PtKO3 (No. 201), neutral oxygen vacancy, μ_O at the O-rich limit by r²SCAN -> ΔEf 2.0 eV